First-principles data

1. RbGdTeS (R3m): r²SCAN+rVV10 energy above hull 34 meV/atom, cohesive energy 4.53 eV/atom, density 5.20 g/cm³, formation energy with spin-orbit coupling -1.849 eV/atom
2. Ca5Si7 (P-62m): DFT (r2SCAN) mean interband ε2 from 800 to 2500 nm 17